With optPBE-vdW, we obtain for tetragonal LaPdGeP (P4/nmm) an electronic DOS in a window of about ±0.2 eV centered on the Fermi energy of 0.482 states/eV per atom. Calculations on trigonal CuGaSe₂ (P3m1) with r²SCAN yield an electronic DOS in a window of about ±0.2 eV centered on the Fermi energy of 0.132 states/eV per atom. Calculations on Fe2CoNi3 (P2/m) (on the lattice of Fe2CoPt3) with LDA yield an electronic DOS in a window of about ±0.2 eV centered on the Fermi energy of 1.035 states/eV per atom, a spin polarisation near the Fermi level of -65.33 % and a maximum local spin moment of 2.866 μ_B. With HSE12, we obtain for monoclinic TaNbWMo₃ (Pm) (on the lattice of TaNbWRu3) an electronic DOS in a window of about ±0.2 eV centered on the Fermi energy of 0.370 states/eV per atom. Calculations on trigonal VAlC₂ (P3m1) with LAK yield an electronic DOS in a window of about ±0.2 eV centered on the Fermi energy of 0.261 states/eV per atom and a mean Fermi speed of 3.665 10⁵ m/s. Calculations on tetragonal Ca₂IrCdC (P4/mmm) with SOGGA yield an electronic DOS in a window of about ±0.2 eV centered on the Fermi energy of 0.438 states/eV per atom. Calculations on orthorhombic TaNbMo (Imma) (on the lattice of ZrNbMo) with WC yield an electronic DOS in a window of about ±0.2 eV centered on the Fermi energy of 0.500 states/eV per atom. With HSE, we obtain for rhombohedral CdScS₂ (R3̄m) (on the lattice of MgScS2) an electronic DOS in a window of about ±0.2 eV centered on the Fermi energy of 0.455 states/eV per atom and a mean Fermi speed of 3.843 10⁵ m/s. Calculations on SrCu4P2 (R-3m) (on the lattice of BaCu4P2) with r2SCAN+SOC yield an electronic DOS in a window of about ±0.2 eV centered on the Fermi energy of 0.223 states/eV per atom. Calculations on hexagonal CaScB₄ (P6/mmm) with rev-vdW-DF2 yield an electronic DOS in a window of about ±0.2 eV centered on the Fermi energy of 0.220 states/eV per atom. With r2SCAN+SOC, we obtain for monoclinic Ru₅Ge (P2/m) (-1% uniaxial strain along [010]) an electronic DOS in a window of about ±0.2 eV centered on the Fermi energy of 1.037 states/eV per atom, an energy relative to the unstrained structure of 0.999 meV atom⁻¹ and a uniaxial tensile stress (negative in compression) of -2.354 GPa. Calculations on trigonal ZrMoSe₃Te (P3m1) with rVV10 yield an electronic DOS in a window of about ±0.2 eV centered on the Fermi energy of 0.450 states/eV per atom.